MACE-MPA-0 (machine-learned potential) gives a sheet of GeS2Se2Sn (-1% uniaxial strain along a shortest lattice vector) an energy relative to the unstrained cell of 0.685 meV/atom and a uniaxial stress, positive in tension of -0.573 N/m.
DFT (PBEsol) gives As3Ga4N (P-43m) (remark: doubtful) a density of states within about 0.2 eV of the Fermi level of 0.087 states/eV per atom.
DFT (PBEsol) gives cubic antiperovskite Ca3GeO (remark: without LO-TO splitting) a highest zone-center phonon of 346 cm-1.
DFT (PBEsol) predicts that Ca2O6SbTa (I4/m) has a hole mass (harmonic mean over directions) of 0.395 m_e.
rev-vdW-DF2 predicts that GeS2Sn (R3m) has a lowest optical phonon at the zone centre (negative if imaginary) of 53.33 cm⁻¹.
GFN1-xTB (tight binding) predicts that Al2As3Ga (I-4m2) (+1% uniaxial strain along [001]) has a volume of 22.5 Å³/atom.
DFT (PBE) gives N4Sn3 (I-43d) a formation energy of 0.29 eV/atom.
PBE+D3 predicts that C5Si4Sn (R3m) (+1% biaxial strain in the (0001) plane, other dimensions held) has a hole mass (harmonic mean over directions) of 0.614 m_e.
SevenNet-0 (machine-learned potential) gives BiCr6Ga (P-6m2) (remark: without LO-TO splitting) a highest zone-center phonon of 277 cm-1.
HSE06@PBE predicts that a sheet of Sb2SeTe2 (+1% uniaxial strain along a shortest lattice vector) has a theoretical smallest direct gap of 1.237 eV.
r2SCAN meta-GGA gives FeCoAl2 (Fm-3m) a formation energy of -0.34 eV/atom.
r2SCAN meta-GGA predicts that V2SeO6 (P42/mnm) has a magnetic moment of 0.22 μB/atom.